Computed values

Compound & Symmetry & Theory & Average volume per atom [A^3/atom] \\
\hline
AuRh & I41/amd & PET-OMat-S (machine-learned potential) & 16.0 \\